When a surface Zr atom (bonded to 6 O, and to O of the adsorbate; 1.6 Å below the adsorbate-free surface's top heavy atom) beside the adsorbed product of the step OH* + MeSO3H → O3SMe* + H2O on hydroxylated m-ZrO₂(1̄11) slab with 4.5 bridge-bonded OH per nm² of surface (coverage 0.75 per nm²) is calculated with PBEsol ΔSCF on r2SCAN+rVV10 geometries (remark: its lab check passed, but had no case like this; the product may have lower forms; less sure for a transition metal in a compound), the Zr 3d5/2 binding energy shift relative to the substrate peak is -0.23 eV.